Simulation summary

1. rhombohedral Pb₃Ta₄O₁₃ (R3m): r2SCAN meta-GGA shear modulus G 81 GPa, elastic modulus (E) 200 GPa
2. cubic BaSrAlTaO₆ (F4̄3m): r²SCAN, at 300 K with vibrations vibrationally corrected r²SCAN volume at 300 K 12.40 Å^3/atom